formula, symmetry, functional, formation energy [eV atom⁻¹]
RaSbO₂At, "Cmcm, no. 63", r2SCAN+rVV10, -2.0
V9O17, P1, r2SCAN+U, -2.5
Sn₂In₃RhY₃, "P-62m, no. 189", r2SCAN, -0.8
Pt₄Fe₃W₂, "C2/m, no. 12", r2SCAN, -0.2